DFT results

| Formula | Symmetry | Method | E_surf [J m-2] |
|---|---|---|---|
| In5AsP4(210) surface | I-4, no. 82 | r2SCAN+rVV10 | 0.8 |